{"compound": "tetragonal HfPt2Ni", "space_group": "I4/mmm, tetragonal", "method": "SevenNet-l3i5 (machine-learned potential)", "average volume per atom [Å³/atom]": 15.5}